formula  system  functional  remark  atoms-in-molecules (Bader) charge on the reacting silicon in the activated complex [e]  atoms-in-molecules (Bader) charge on the reacting chlorine in the activated complex [e]
hydroxylated α-cristobalite SiO2(101) (single silanols, 4.9 OH/nm²)  reaction O-SiMe2Cl* + H2O → O-SiMe2(OH)* + HCl (co-reactant's ligand exchange; following O-H* + SiMe2Cl2 → O-SiMe2Cl* + HCl; the grafted Si is bonded to one O of the surface), 1.63 nm² cell  r²SCAN+rVV10  charges from the smooth valence density  2.93  -0.74